CdHgSb$_{2}$As$_{2}$ (Pm) by WC (remark: doubtful: it includes the strain energy of another functional's geometry) → ΔH$_{mix}$ relative to HgSbAs (R3m) and CdSbAs (R3m) 3.442 meV per atom